First-principles data

initially pristine α-Al2O3(0001) after substitution of 2 Br for each of 0.7 O atoms per nm², reaction O(surface) + Br2(g) → 2 Br(surface) + 1/2 O2(g), 1.37 nm² cell; HSE06//r2SCAN+rVV10 (remark: not checked against measurements); mean ΔE_rxn from zero up to this coverage: -0.12 eV
β-phase ZrF4(100) with a single added ZrF4 unit, reaction Zr* + 4 F* + 2 Al(CH3)3(g) → ZrF2(CH3)2(g) + 2 AlF(CH3)2(g) at the added Zr atom (originally bonded to 6 F), 1.54 nm² cell; ωB97M-V//r2SCAN+rVV10 (remark: r2SCAN+rVV10 missed its lab check on which materials etch); total reaction energy per atom removed: 2.58 eV